Sc2TeSe (space group R-3m), (11-20) surface, 13.8 Å film | GAM | DOS within ~0.2 eV of EF: 0.679 states/eV per atom
GaNi2Y2(010) surface (space group Immm), 13.2 Å film | hybrid DFT (HSE06) | DOS within ~0.2 eV of EF: 0.546 states/eV per atom
Ga2LaSi2(11-20) surface (space group P-3m1), 12.8 Å film | r2SCAN+SOC | DOS within ~0.2 eV of EF: 0.470 states/eV per atom
NbTaHf2O8(010) surface (space group Cmm2), 10.2 Å film | DFT-PBEsol (remark: doubtful: a label or description may not fit the structure that was computed) | DOS within ~0.2 eV of EF: 0.509 states/eV per atom
AgZrHfMg(110) surface (space group P4mm), 6.7 Å film | DFT (LDA) | DOS within ~0.2 eV of EF: 1.130 states/eV per atom
Al6Sc2Y (space group P6/mmm) | DFT (r2SCAN) | DOS within ~0.2 eV of EF: 0.355 states/eV per atom
AuInBi (space group P63mc), (11-20) surface, 9.0 Å film | hybrid DFT (HSE06) | DOS within ~0.2 eV of EF: 0.307 states/eV per atom
Sc2Se (space group Pnma), (100) surface, 14.4 Å film | DFT (LDA) | DOS within ~0.2 eV of EF: 1.101 states/eV per atom
MnP-type PtSi(110) surface, 6.1 Å film | DFT-PBEsol | DOS within ~0.2 eV of EF: 0.366 states/eV per atom
GaLa5Se4(100) surface (space group I4/m), 19.2 Å film | hybrid DFT (HSE06) | DOS within ~0.2 eV of EF: 0.346 states/eV per atom
Cs2Rh2NiS4 (space group Fmmm) | DFT (LDA) | DOS within ~0.2 eV of EF: 0.826 states/eV per atom | highest spin magnetic moment among all atomic sites: 0.004 Bohr magnetons
Pd8Ta(100) surface (space group I4/mmm), 8.2 Å film | v2-sregTM | DOS within ~0.2 eV of EF: 1.009 states/eV per atom
CuPt (space group I41/amd) | r2SCAN+SOC | DOS within ~0.2 eV of EF: 0.676 states/eV per atom | Fermi velocity averaged over the Fermi surface: 2.453 10⁵ m/s
Ag6LaSr2 (space group P6/mmm) | DFT (r2SCAN) | DOS within ~0.2 eV of EF: 0.508 states/eV per atom
Hf2N (space group P-3m1) | optB86b-vdW | DOS within ~0.2 eV of EF: 0.801 states/eV per atom | Fermi velocity averaged over the Fermi surface: 3.062 10⁵ m/s
AlPt2CaSi(100) surface (space group P4/nmm), 16.5 Å film | N12 | DOS within ~0.2 eV of EF: 0.511 states/eV per atom
MnGeSe4 (space group P2/m) | DFT (LDA) | DOS within ~0.2 eV of EF: 0.418 states/eV per atom | spin polarisation near the Fermi level: -9.22 % | highest spin magnetic moment among all atomic sites: 2.661 Bohr magnetons
Ba4LaO5 (space group I4), (100) surface, 4.3 Å film | WC | DOS within ~0.2 eV of EF: 0.340 states/eV per atom
Ru2Cr(100) surface (space group Pnma), 10.3 Å film | TM | DOS within ~0.2 eV of EF: 1.042 states/eV per atom
Al8Co2Fe(001) surface (space group Immm), 10.6 Å film | DFT (r2SCAN) (remark: not the ground state) | DOS within ~0.2 eV of EF: 0.310 states/eV per atom | spin polarisation near the Fermi level: 18.75 % | highest spin magnetic moment among all atomic sites: 1.497 Bohr magnetons
NiIrSe4 (space group C2/m), atomically thin sheet, 2 layers | r2SCAN+rVV10 | DOS within ~0.2 eV of EF: 0.560 states/eV per atom
Ni2As(111) surface (space group Fm-3m), 15.6 Å film | hybrid DFT (HSE06) | DOS within ~0.2 eV of EF: 0.590 states/eV per atom
Ir3Mn(111) surface (space group Pm-3m), 8.7 Å film | vdW-DF-cx | DOS within ~0.2 eV of EF: 1.200 states/eV per atom | spin polarisation near the Fermi level: 14.71 % | highest spin magnetic moment among all atomic sites: 3.541 Bohr magnetons
Sr2YCu3O6 (space group P4/mmm), (101) surface, 10.7 Å film | DFT-PBEsol (remark: doubtful) | DOS within ~0.2 eV of EF: 0.297 states/eV per atom